DFT results

HSE06 ΔSCF run on SiO2 on (001) silicon under 1.5% in-plane biaxial compression, Si atom (bonded to 3 Si at 2.37 Å; 2.2 Å from the defect's centre; 3.3 Å into the Si from the interface) at a Si vacancy (charge -2; 2.1 Å into the Si from the interface) in a stack (remark: atoms' shifts narrowly missed their lab check; one small model of the interface; the frozen core made Si's shifts 12% too large in test molecules) finished: E_B(Si 2p, with defect) − E_B(Si 2p, same atom without defect) = -1.56 eV
HSE06 ΔSCF run on SiO2/4H-SiC stack with (0001) and (000-1) interfaces, Si atom (bonded to 3 C at 1.90 to 1.95 Å and 1 Si at 2.51 Å; 1.9 Å from the defect's centre; 3.2 Å into the 4H-SiC from the interface at the Si face (0001) of 4H-SiC) at a C vacancy (charge -2; 1.3 Å into the 4H-SiC from the interface at the Si face (0001) of 4H-SiC) in a stack (remark: atoms' shifts narrowly missed their lab check; one small model of the interface; the frozen core made Si's shifts 12% too large in test molecules) finished: E_B(Si 2p, with defect) − E_B(Si 2p, same atom without defect) = -1.97 eV
HSE06 ΔSCF run on HfO2/SiO2 on strained Si0.75Ge0.25(001) lattice-matched in plane to Si, Si atom (bonded to 1 S at 2.11 Å, 2 Ge at 2.34 Å and 1 Si at 2.42 Å; bonded to the added S; 0.9 Å into the Si0.75Ge0.25 from the Si0.75Ge0.25/SiO2 interface at the channel's lower face) at a Si dangling bond (backed by two Ge and one Si) with added S (charge -1; 0.2 Å into the Si0.75Ge0.25 from the Si0.75Ge0.25/SiO2 interface at the channel's lower face) in a stack (remark: atoms' shifts narrowly missed their lab check; one small model of the interface; the alloy is an ordered stand-in; the frozen core made Si's shifts 12% too large in test molecules) finished: E_B(Si 2p, with defect) − E_B(Si 2p, same atom without defect) = 0.32 eV